Calculated properties

When In6NP4As in R3, #146 is calculated with GFN1-xTB (tight binding), the VRH shear modulus G is 22.81 GPa, the Young's modulus E in the Hill approximation is 60.74 GPa, the single-crystal elastic constant C11 is 92.84 GPa, the single-crystal elastic constant C12 is 47.10 GPa, the single-crystal elastic constant C13 is 37.48 GPa and the single-crystal elastic constant C33 is 110.7 GPa.